| crystal | symmetry | case | functional | result |
|---|---|---|---|---|
| CaSrAs$_{2}$O$_{7}$ | No. 14 | - | r²SCAN | ΔE$_{f}$ -2.3 eV/atom |
| SrCdSbH | P4/nmm | - | r²SCAN, at 300 K with vibrations | V(300 K) from r2SCAN with phonon contributions 23.88 Å3/atom |
| CuNaSe | No. 63 | temperature: 300 | PET-MAD, anharmonic (SCPH), static frequency at 300 K, on a structure that the potential relaxed and DFT didn't | static-limit frequency of the softest q = 0 optical phonon at 300 K from SCPH with a machine-learned force field 48 cm^-1 |
| In$_{5}$RhAc | No. 123 | - | GGA-PBEsol | resistivity of a square wire of width 8 nm at 300 K 28.7 micro-ohm cm |